Compound; Symmetry; Case; Theory; Result
tetragonal FeTe; P4/nmm; -; rev-vdW-DF2; magnetic moment 0.98 μB/atom
chalcopyrite silver indium telluride; -; (110) surface, film thickness 6.8 Å; SevenNet-0 (machine-learned potential); surface energy 0.20 J/m2